[HSE] substitutional tin on the silicon site in the vicinity of the polar-face 4H-SiC/SiO2 interface, 1.2 Å into the amorphous SiO2 from interface 2, the C face, (000-1), of 4H-SiC against SiO2, at a site bonded to 1 C + 3 O (remark: one site in one model; shallow levels aren't counted; includes a wider rearrangement of the stack; its depth differs with its charge): trap charge state in equilibrium with EF at Ev of 4H-SiC = 0.00 e, stable charge state at the CBM of 4H-SiC = -2 e